According to r²SCAN+U+rVV10, calcite-type FeBO3 (R-3c) has a formation energy of -2.20 eV/atom.
At the r²SCAN+U level, Fe3O4 (Imma, orthorhombic) shows a formation energy of -1.65 eV/atom. Experimentally, Fe3O4 (magnetite, α, Fd-3m) has a formation enthalpy of -1118.4 kJ/mol (298 K).
At the r²SCAN+rVV10 level, Cu3ZnO4 (P-43n) shows a formation energy of -0.97 eV/atom.
According to r²SCAN+U, Sr2TiF6 (Cmcm, orthorhombic) has a formation energy of -3.92 eV/atom.